{"formula": "Ca2MgGeS4", "sg": "P3m1", "xc": "DFT-r2SCAN", "enthalpy of formation [eV/atom]": -1.68}
{"formula": "triclinic Al13Ni8Pt5Rh3TiZn2", "sg": "P1", "xc": "DFT-r2SCAN", "enthalpy of formation [eV/atom]": -0.80}
{"formula": "orthorhombic CoCu49Ge6", "sg": "Pmm2", "xc": "DFT-r2SCAN", "enthalpy of formation [eV/atom]": 0.01}
{"formula": "tetragonal CaRh2Si2", "sg": "I4/mmm", "xc": "DFT-r2SCAN", "enthalpy of formation [eV/atom]": -1.05}
{"formula": "orthorhombic ordered Cs0.5Na0.5LuTe2", "sg": "Cmcm", "xc": "r²SCAN+rVV10", "enthalpy of formation [eV/atom]": -1.37}
{"formula": "K2VSbSe2S3", "sg": "Pnma", "xc": "r²SCAN+rVV10", "enthalpy of formation [eV/atom]": -0.98}
{"formula": "monoclinic Ca2H2O2PtS2", "sg": "C2/m", "xc": "DFT-r2SCAN", "enthalpy of formation [eV/atom]": -1.73}
{"formula": "rhombohedral Bi16Cu4Li6Mg5Ni14", "sg": "R-3m", "xc": "r²SCAN+rVV10", "enthalpy of formation [eV/atom]": -0.14}
{"formula": "orthorhombic HfSi2V", "sg": "Pbam", "xc": "DFT-r2SCAN", "enthalpy of formation [eV/atom]": -0.67}
{"formula": "orthorhombic Li3Mn3O8", "sg": "Pmna", "xc": "DFT-r2SCAN", "enthalpy of formation [eV/atom]": -2.06}
{"formula": "orthorhombic CdCuGeO4", "sg": "Imma", "xc": "DFT-HSE06", "enthalpy of formation [eV/atom]": -1.26}
{"formula": "trigonal BaO6PtTe", "sg": "P312", "xc": "DFT-HSE06", "enthalpy of formation [eV/atom]": -1.43}
{"formula": "NaAg3Ge4Si3S12", "sg": "R3c", "xc": "r²SCAN+rVV10", "enthalpy of formation [eV/atom]": -0.53}
{"formula": "trigonal N2Si2Th", "sg": "P-3m1", "xc": "r²SCAN+D4", "enthalpy of formation [eV/atom]": -1.15}
{"formula": "α-BiO4Ta", "xc": "DFT-r2SCAN", "enthalpy of formation [eV/atom]": -2.43}
{"formula": "rhombohedral O13Y2Zr5", "sg": "R3", "xc": "DFT-r2SCAN", "enthalpy of formation [eV/atom]": -3.78}
{"formula": "Ag3Sn5P6", "sg": "R3m", "xc": "DFT-r2SCAN", "enthalpy of formation [eV/atom]": 0.10}
{"formula": "LiTiVO4", "sg": "Imma", "xc": "DFT-r2SCAN", "enthalpy of formation [eV/atom]": -2.89}
{"formula": "tetragonal CFe2LaSi2", "sg": "I4/mmm", "xc": "DFT-PBEsol", "enthalpy of formation [eV/atom]": -0.39}
{"formula": "rhombohedral As13Zr12", "sg": "R-3m", "xc": "DFT-r2SCAN", "enthalpy of formation [eV/atom]": -1.25}
{"formula": "orthorhombic AlFe2HRu2SiTi2", "sg": "Pmmm", "xc": "DFT-r2SCAN", "enthalpy of formation [eV/atom]": -0.47}
{"formula": "orthorhombic AgO6Ta2", "sg": "Pbcn", "xc": "DFT-r2SCAN", "enthalpy of formation [eV/atom]": -2.40}
{"formula": "rhombohedral Al10Ca3Mg3Te20", "sg": "R3", "xc": "DFT-r2SCAN", "enthalpy of formation [eV/atom]": -0.82}
{"formula": "tetragonal Ag3O4Sb", "sg": "P4122", "xc": "DFT-r2SCAN", "enthalpy of formation [eV/atom]": -0.77}